compound, space group, case, functional, remark, result
hexagonal gallium mononitride (GaN), #186, "Sn_Ga at the (0001) I2 stacking fault, charge state +1", DFT-r2SCAN, not checked against measurements, "segregation energy (on the site nearest the fault plane, negative if bound, from the side of the polar fault on which the guest's energy is lower) 0.112 eV; segregation energy (on the lowest site near the fault, negative if bound, from the side of the polar fault on which the guest's energy is lower) 0.001 eV"
cubic elemental ruthenium (Ru), #225, antimony on a ruthenium site at a coherent twin boundary (CTB) on (111), PBEsol on r2SCAN geometries, not checked against measurements; the reference site may not be converged, "segregation energy (on the site nearest the fault plane, negative if bound) 0.382 eV; segregation energy (on the lowest site near the fault, negative if bound) -0.020 eV"
SiC, F-43m, "O on C's site at the extrinsic stacking fault on (111), charge 0", HSE06 on r2SCAN geometries, not checked against measurements; a lower structure may be missing, "segregation energy (on the site nearest the fault plane, negative if bound) 0.388 eV; segregation energy (on the lowest site near the fault, negative if bound) 0.335 eV"